quartz (SiO2) in P3_221, no. 154, P_O, C1-symmetric defect with net charge -1 | PBEsol at r2SCAN's lattice | average P–Si bond length over 2 bonds to the defect P: 2.104 Å
a-InGaZnO4 (cooling rate 3 K/ps), mean spectrum of 8 random O atoms, defect-free, melt-quenched sample 3, broadened by 1 eV, energy scale aligned to the experimental peak of ZnO | LAK with a full core hole on r2SCAN geometries (remark: such values missed their lab check; a learned potential made the glass) | onset energy of the oxygen K-edge NEXAFS spectrum at the 0.25 Mb level: 532.17 eV | absorption-weighted mean photon energy ⟨E⟩ at the O K edge from 528 to 548 eV: 538.62 eV | oxygen K-shell absorption peak energy Ep (only peak): 534.6 eV
breakdown of the cyclopentadienyl complex Al(CH3CH(CH2)CH3)2(Cp) into Al(CH3CH(CH2)CH3)(Cp) and CH3CH(CH2)CH3 (all adsorbed) on the aluminum/scandium-terminated (111) face of Al3Sc | rev-vdW-DF2 (remark: this method missed its lab check) | forward activation barrier from the adsorbed reactant: 0.55 eV | ETS − E(gas-phase reactant): -1.03 eV
gaseous AcOEt⁺, doublet, cation of: ethyl acetate | ωB97X-D3(BJ) | min. Hirshfeld spin pop., single CH3 unit: 0.05 | Hirshfeld spin pop. per CH3 group (max): 0.09 | Hirshfeld spin density on the CH2 group: 0.01 | lowest Hirshfeld atomic spin density among the O atoms: 0.03 | highest Hirshfeld-partitioned spin population at a single O center: 0.79 | Hirshfeld-integrated spin density on the C atom without attached H: 0.04
H-adsorbed diamond(100) (θ = 7.9 H/nm², clean starting surface: 2×1, symmetric dimers), removal of one surface atom as CH(g), 1.01 nm² supercell | RPBE//r2SCAN+rVV10 (remark: not checked against measurements; an upper bound; its electronic state is in doubt; r2SCAN+rVV10's magnetism here may be an artefact) | E_rem, lowest value among the sites found, any ligands sourced from the surface: 9.81 eV
the gas-phase reaction BMe2(nPr) → BHMe2 + propene | transition-state theory on CCSD(T)//ωB97M-V (remark: not checked against measurements) | log10 of the first-order rate coefficient at the high-pressure limit, in s⁻¹, at 200 °C: -2.8 | log10 of the first-order rate coefficient at the high-pressure limit, in s⁻¹, at 300 °C: -0.1 | log10 of the first-order rate coefficient at the high-pressure limit, in s⁻¹, at 400 °C: 1.8
Pca2_1 ZrO2 (011) slab in vacuum (8 cation layers), P ∥ c, F⁻(ads) on the P+ face and H⁺(ads) on the P− face, 1 of each per 38 Å² cell | r2SCAN+rVV10 (remark: not checked against measurements) | eff. coordination no., cation layer 1 from the positive-polarization side: 5.5 | eff. coordination no., cation layer 2 from the positive-polarization side: 6.5 | eff. coordination no., cation layer 3 from the positive-polarization side: 6.8 | eff. coordination no., cation layer 4 from the positive-polarization side: 6.7 | eff. coordination no., cation layer 5 from the positive-polarization side: 6.7 | eff. coordination no., cation layer 6 from the positive-polarization side: 6.7
one additional Mg atom in an amorphous SiOₓ network with x = 1.5, charge state +2, averaged over the lowest-energy site in each cell | DFT-r2SCAN (remark: the glass is a bond-switching model) | net magnetic moment (spin): 0 μB
electron-impact ion-pair formation from gas-phase NbF5(C2H4) giving NbF4(C2H4)⁺ and F⁻ | ωB97M-V//ωB97X-D3(BJ) (remark: not checked against measurements) | thermochemical onset at 0 K: 9.50 eV
(111) surface of silicon with one F atop every top-layer Si atom, etch step (*Si)3Si• + CH3Cl(g) → (*Si)3SiCl + CH3(g) (the dangling bond taking Cl from CH3Cl), 1.15 nm² supercell | HSE06-D3(BJ)//r2SCAN+rVV10 with a ωB97M-V cluster correction (remark: r2SCAN+rVV10 missed its lab check on barriers; semilocal DFT tends to lower or remove radicals' barriers) | barrier height measured from the adsorbed state: 0.53 eV | saddle-point energy relative to the separated reactants: 0.22 eV | transition-state energy relative to the adsorbed products: 0.80 eV | overall barrier height with desorption, max(Ej − Ei) for state j after state i: 0.53 eV
NiGa in Pm-3m, slip by [001] on (110) | RPBE on r2SCAN geometries (remark: not checked against measurements) | γ_usf with in-plane atomic positions held fixed and relaxation along the plane normal: 578 mJ/m²
Pca2_1 HfO2 (100) slab in vacuum (8 cation layers), polar axis along c, in-plane lattice parameters relaxed, areas refer to the as-cut cell, clean surfaces | HSE06 on r2SCAN+rVV10 geometries (remark: not checked against measurements; the k-mesh can miss a band edge) | ionization energy averaged over both surfaces: 8.79 eV | electron affinity averaged over both surfaces: 3.03 eV | computed energy gap (counting any surface states): 5.8 eV